Formula & Space group & Case & Functional & Remark & Result \\
\hline
TiN(100) surface, no adsorbates or surface termination groups & - & reaction AlMe2(OiPr) → AlMe(OiPr)* + Me* (dissociative adsorption), lateral cell area of 1.16 nm² & r²SCAN+rVV10 & not checked against measurements & adsorption energy before reaction, E(adsorbed) − E(separated) -2.89 eV \\
NH2/NH-terminated β-Si3N4(10-10) (4.5 NH2/nm², 4.5 NH/nm²) & - & etch step (*N)Si(OH)3 + H2O(g) + H2O(g) → *NH + H2O(g) + Si(OH)4(g) (H2O breaking the last Si-N back bond, with a second H2O as the proton's relay; once the site has reacted with 2 H2O; the site also has a dative bond to *NH2), 1.32 nm² slab model & HSE06-D3(BJ)//r²SCAN+rVV10 with a CCSD(T) cluster correction & r2SCAN+rVV10 missed its lab check on barriers; a barrierless path may exist; a higher saddle may lie on the way; a lower path may exist & intrinsic activation barrier (referenced to the adsorbed reactants) 1.45 eV; transition-state energy relative to the separated reactants 0.18 eV; activation barrier in the backward direction from an intermediate 2.12 eV; overall energy barrier (largest increase from any state to a subsequent one, including desorption) 1.78 eV \\
transition state of the gas-phase protolysis SiH2(N(CH3)2)(NH2) + NH3 → SiH(N(CH3)2)(NH2)2 + H2 & - & singlet PES & ωB97X-D3(BJ) & - & absolute value of the imaginary frequency 1391 cm⁻¹; length of the extra silicon-hydrogen bond connecting the two reaction partners 1.91 Å; Mayer bond order for the additional inter-reactant Si-H bond 0.17; sum of Hirshfeld atomic charges Σq over the fragment from reactant 1 -0.13 e \\
amorphous InGaZnO_x (In/Ga/Zn molar ratio 1/2/1) & - & Ga atom (bonded to 5 O at 1.88 to 2.02 Å), quenched, defect-free, sample ID 8 & r2SCAN & such values missed their lab check; a learned potential made the glass & ⁷¹Ga quadrupolar coupling constant C_Q -15.0 MHz; electric-field-gradient (EFG) asymmetry η 0.75 \\
alpha-quartz silica & - & phosphorus-on-silicon substitution complexed with the silicon vacancy, total magnetic moment 0 μB for q = -1 and 1 μB for q = -2 & HISS & one charge is never the lowest (negative U); this method missed its lab check & E(1-/2-) - E_VBM 6.07 eV; E_CBM - E(1-/2-) 2.90 eV \\
a-In-Ga-O (cation ratio In:Ga = 1:2) & - & Ga atom (bonded to 5 O; 3.33 Å from the defect) at interstitial H (charge -1; as H on metal; nearest metals Ga at 1.5 Å, Ga at 2.5 Å, Ga at 3.0 Å, Ga at 3.1 Å and Ga at 3.3 Å) & LAK on r²SCAN geometries & such values missed their lab check; a learned potential made the glass; usually not the lowest form at this charge & ⁷¹Ga quadrupolar coupling constant C_Q -19.6 MHz \\
gallium antimonide (GaSb) & - & tungsten-on-gallium substitution, defect charge +1, spin moment 2 μ_B, concentration 1·10²⁰ cm⁻³, neglecting scattering by free electrons and holes & r²SCAN + T-matrix and Boltzmann transport & this method missed its lab check on dopants that give free carriers; the defect's scattering is probably a little low; leaves out scattering by the defect's spin or reorientation & mean phonon-defect scattering rate at 0.5 THz (force-constant perturbation only) 0.068 ns⁻¹; mean phonon-defect scattering rate at 1 THz (force-constant perturbation only) 1.7 ns⁻¹; mean phonon-defect scattering rate at 1.5 THz (force-constant perturbation only) 19 ns⁻¹; mean phonon-defect scattering rate at 2 THz (force-constant perturbation only) 27 ns⁻¹; mean phonon-defect scattering rate at 3 THz (force-constant perturbation only) 3.7 ns⁻¹ \\
cubic zinc-blende Zn0.67Mg0.33O with Hf substituted on 4.17% of the cation sites and 4.17% of the cation sites left vacant for charge compensation & - & zero stress, one Zn28Mg16Hf2O48 special quasirandom structure (SQS) & r2SCAN & not checked against measurements & energy relative to the wurtzite phase 36.4 meV per formula unit \\
the gas-phase silylation RhCl(PF3)2 + SiHCl3 → Rh(SiCl3)(PF3)2 + HCl & - & - & PBE0-D3(BJ)//ωB97X-D3(BJ) & not checked against measurements; an atom bridges the metal and another atom in the product & enthalpy of reaction at 298 K -1.3 kJ mol⁻¹ \\
thermal ALD, film: Ni2Al3, starting surface: Ni2Al3(10-11), Al-terminated, pulse sequence: NiCl2, Al(CH3)3 & - & doses: 10 Pa for 2 s then 100 Pa for 10 s, with 5 s purges & a mean-field microkinetic model on rev-vdW-DF2 (worse than guessing on published processes) & this model missed its lab check; growth may be false or begin too cold, as the functionals may put it too far downhill; growth from the precursor alone may be false; saturation is unsure, as dense layers rebuild the surface; unlimited, CVD-like growth from an endless supply of gas, off the film's composition, with solid C favoured & net growth per cycle (GPC) of Al at 400 °C 7.4 atoms/nm²; net growth per cycle (GPC) of Ni at 400 °C 16 atoms/nm² \\
InGaZnO4 & P2/m & Ga on Zn's site next to interstitial O, with its cations ordered, net spin 1 μB at charge 0 and 0 μB at charge -1 & r2SCAN & one charge is never the lowest (negative U) & generalised configuration coordinate offset ΔQ between the 0 and -1 charge states 4.31 amu^½ Å; ΔR_max between charge states 0 and -1 0.39 Å \\
amorphous InGaZnO_x (In/Ga/Zn molar ratio 2/1/1) & - & O atom (bonded to 1 In, 1 Ga and 2 Zn at 1.88 to 2.23 Å), quenched, defect-free, sample ID 8 & HSE06 on r²SCAN geometries & such values missed their lab check; a learned potential made the glass & C_Q(¹⁷O) 4.11 MHz \\
the gas-phase silylation PtCl2(CO)2 + Si2Cl6 → Pt(SiCl3)Cl(CO)2 + SiCl4 & - & - & ωB97X-D3(BJ) & - & entropy of reaction at 298 K and 1 bar -8.4 J/(mol K); ΔZPE of reaction -0.2 kJ mol⁻¹ \\
hafnium oxide (HfO2) & Pca21 & titanium-on-hafnium substitution complexed with hydrogen in an interstitial position, charge +2, C1 symmetry, atom: the defect's H, with 1 O, 1 Ti and 1 Hf as neighbours & r2SCAN & - & highest local vibrational mode (LVM) frequency with only this atom allowed to move 3445 cm⁻¹; Einstein-oscillator wavenumber ν̃_E for one atom vibrating along its second-stiffest axis in an otherwise rigid lattice 955 cm⁻¹; ν̃_E (softest axis, all other atoms fixed) 757 cm⁻¹ \\
amorphous InGaZnO_x (In/Ga/Zn molar ratio 1/4/1) & - & O atom (bonded to 2 Ga and 1 Zn; 3.00 Å from the defect) at an O vacancy holding one H (charge +1; as H on metal; the missing O was bonded to 1 In, 2 Ga and 1 Zn; nearest metals Ga at 1.8 Å, Zn at 2.1 Å, Ga at 2.3 Å, In at 2.4 Å and Ga at 3.5 Å) & r2SCAN & not checked against measurements; a learned potential made the glass; without the cell's charged background, about 0.2 eV higher per unit of positive charge; with the core hole its sign may differ & O 1s XPS binding energy shift (initial-state approximation) referenced to the mean of all O sites in the defect-free film -0.21 eV; initial-state O 1s core-level shift (CLS) from the same atom's binding energy in the pristine structure 0.04 eV \\
platinum dialuminide (PtAl2) & Fm-3m & CaF2 structure, [100] tensile test at a constant negative hydrostatic pressure of magnitude 2 GPa, other stresses relaxed, stress and strain zeroed at that pressure & r2SCAN & past the first instability in r2SCAN & true tensile stress at 25% strain 20.9 GPa; true tensile stress at 27.5% strain 23.1 GPa; true tensile stress at 30% strain 25.3 GPa; true tensile stress at 32.5% strain 27.6 GPa; true tensile stress at 35% strain 29.8 GPa; true tensile stress at 37.5% strain 31.6 GPa \\
reaction SiH3CH3* → CH3* + SiH3* on Si-terminated CoSi2(111) precovered with 5.4 CH3 per nm² & - & lateral cell area: 1.12 nm² & r²SCAN+rVV10//rev-vdW-DF2 & the same calculation in rev-vdW-DF2 missed its lab check on clean surfaces' barriers; the surface itself rearranges & activation barrier relative to the adsorbed reactant 1.93 eV; transition-state energy relative to the gas-phase reactant 1.63 eV \\
Si–O bond cleavage in SiH2(GeH3)-OH (a cluster model of SiGe) by HF in aqueous solution & - & 3 additional explicit H₂O, etchant at 1 mol L⁻¹, associative reaction path & ωB97M-V/SMD//B3LYP-D4 & this method missed its lab check & gas-phase electronic contribution to the activation free energy at 25 °C 47.7 kJ mol⁻¹; continuum solvation component of the Gibbs free energy barrier at 25 °C -49.4 kJ mol⁻¹; ΔZPVE term in ΔG‡ (25 °C) 9.6 kJ mol⁻¹; thermal enthalpy term in the activation free energy at 25 °C -1.6 kJ mol⁻¹; -TΔS term in the Gibbs free energy barrier at 25 °C 51.7 kJ mol⁻¹ \\
IrAl & Pm-3m & vacancy-mediated migration of titanium, substituting for Ir, as a complex with a vacant Ir site & PBEsol on r²SCAN geometries & not checked against measurements & solute–vacancy binding energy (positive = attractive) 0.02 eV \\
a single S adatom on Ir(111) & - & - & r²SCAN+rVV10 & this method missed its lab check on barriers & activation energy for adatom hopping along the easiest direction 0.711 eV \\
HfZrO4 & P21 & Pd on Zr's site, an ordered alloy & DD-RSH-CAM & this charge state isn't settled & closest palladium–oxygen distance, charge state +4 1.91 Å; magnitude of the Pd displacement from its lattice site for defect charge +4 0.47 Å; closest palladium–oxygen distance, charge state +2 1.92 Å; magnitude of the Pd displacement from its lattice site for defect charge +2 0.32 Å; closest palladium–oxygen distance, charge state 0 1.94 Å; magnitude of the Pd displacement from its lattice site for defect charge 0 0.35 Å \\
a-In-Zn-O (cation ratio In:Zn = 5:1) & - & O atom (bonded to 3 In and 1 Zn; 2.47 Å from the defect) at an O vacancy holding one H (charge -1; as H on metal; the missing O was bonded to 3 In; nearest metals In at 1.7 Å, In at 1.9 Å, In at 2.3 Å, Zn at 3.0 Å and In at 3.8 Å) & r2SCAN & such values missed their lab check; a learned potential made the glass; it may ionize in a larger cell; metals trap two of the electrons, and in HSE06 such forms are almost never as stable as charge +1 & C_Q(¹⁷O) 2.08 MHz; electric-field-gradient (EFG) asymmetry η 0.78 \\
Hf grain-boundary diffusion in fcc Rh along the Σ5 (310)[001] symmetric tilt boundary & - & - & PBEsol & the same calculation in r2SCAN missed its lab check & migration barrier of the Hf_Rh–V_Rh complex in the [001] direction 1.47 eV; migration barrier of the Hf_Rh–V_Rh complex in the [1-30] direction 1.63 eV; migration activation energy E_m of interstitial(cy) Hf parallel to [001] 1.53 eV \\
Ia-3 phase of In2O3 in which sulfur substitutes for 4.17% of the oxygen atoms (1.9×10²¹ dopants per cm³) & - & without spin-orbit coupling, periodic arrangement of neutral dopant atoms, undoped bulk r2SCAN cell dimensions & LAK on r²SCAN geometries & not checked against measurements & doping-induced shift of the lowest sublevel of the split valence band edge -0.148 eV; SW of the lowest VBM sublevel 14 %; valence band edge shift due to doping (second split component from the bottom) -0.013 eV; spectral weight carried by the second-lowest component of the split valence band maximum 68 %; third-lowest valence band edge sublevel shift on doping 0.385 eV; spectral weight of level 3 (third-lowest in energy) of the split valence band edge 10 % \\
bare β-Ga2O3(010) & - & ordered monolayer of the alcohol C4H10O (R-OH → RO* + H*, R = butyl, H* on a surface anion), 2.91 molecules per nm², 2 per cell & r²SCAN+rVV10 on rev-vdW-DF2 geometries & not checked against measurements; the uncoated surface has a lower, rebuilt form & energy of reaction per attached molecule starting from the unfunctionalised substrate and the gas (negative if downhill) -2.48 eV \\
(111) face of Cu2O with no adsorbed species & - & recoil ejection of O from the surface, O recoil perpendicular to and away from the surface, site 0.01 Å below the outermost atom, 3 O–Cu surface bonds, cell area 1.24 nm², 0 K & r²SCAN molecular dynamics & not checked against measurements & residual outward E_k of escaped O (est., E_recoil = 7.197 eV) 0.20 eV; residual outward E_k of escaped O (est., E_recoil = 9.611 eV) 2.75 eV \\
hydroxylated α-Al2O3(0001), with 15.3 bridging OH per nm² & - & reaction O-H* + Al(OMe)3 → O-Al(OMe)2* + MeOH (first ligand exchange), 1.37 nm² cell & transition-state theory on HSE06-D3(BJ)//r²SCAN+rVV10 & r2SCAN+rVV10 missed its lab check on barriers; the products lie above the transition state & log10 of the first-order rate constant in s⁻¹ for barrier crossing from the adsorbed state at 100 °C 9.4; log10 of the first-order rate constant in s⁻¹ for barrier crossing from the adsorbed state at 200 °C 10.2; log10 of the first-order rate constant in s⁻¹ for barrier crossing from the adsorbed state at 300 °C 10.7; log10 of the first-order rate constant in s⁻¹ for barrier crossing from the adsorbed state at 400 °C 11.0 \\
reaction N2H4* + Br* → NH2NH* + HBr* on the Hf/N-terminated HfN(100) surface & - & - & harmonic transition-state theory on optB88-vdW//rev-vdW-DF2 & the same calculation in rev-vdW-DF2 missed its lab check on barriers; freeing the products takes more than this barrier; the path's real top is probably higher; probably too high; only an estimate, as no saddle converged; a reactant or product has no intact minimum & log₁₀(k_1/s⁻¹), forward step, per site with θ = 1 for each adsorbed reactant, T = 200 °C -1.3; log₁₀(k_1/s⁻¹), forward step, per site with θ = 1 for each adsorbed reactant, T = 300 °C 1.5; log₁₀(k_1/s⁻¹), forward step, per site with θ = 1 for each adsorbed reactant, T = 400 °C 3.4 \\
a-Ga-Zn-O (cation ratio Ga:Zn = 5:1) & - & O atom (bonded to 3 Ga; 3.23 Å from the defect) at an O vacancy with one H 3.9 Å away (charge +1; as H on metal; the missing O was bonded to 3 Ga; the metals nearest to the vacant site are Ga at 1.8 Å, Ga at 2.1 Å, Ga at 2.4 Å, Ga at 2.9 Å and Ga at 3.2 Å) & r2SCAN & such values missed their lab check; a learned potential made the glass & C_Q(¹⁷O) 5.89 MHz; electric-field-gradient (EFG) asymmetry η 0.70 \\
diamond cubic Si & Fd-3m & Bi on Si's site next to S on Si's site, charge 0, spin 1/2, about Cs symmetry, nucleus: Si with 4 Si at 2.35 to 2.37 Å, 3.73 Å from the atom with the most spin, mean of 2 alike & r²SCAN on HSE06 geometries & probably depends on the cell's size & net unpaired spin inside the atomic Voronoi polyhedron 0.015 electrons \\
Ca/Zr co-substituted GaN in the layered hexagonal phase, kept flat, with cation-site fractions of 16.7% and 16.7%, respectively & - & Ga32Ca8Zr8N48 SQS supercell, one configuration, coherent with wurtzite (0001) at +2% biaxial strain & LDA & the same calculation in HSE06 missed its lab check & calculated energy gap (counting any defect levels) 1.19 eV \\
the gas-phase dissociation IrCp(vtms)(CO)⁺ → Ir(vtms)(CO) + Cp⁺ & - & vtms: vinyltrimethylsilane & ωB97M-V//ωB97X-D3(BJ) & not checked against measurements & dissociation energy (T = 0 K) 5.47 eV \\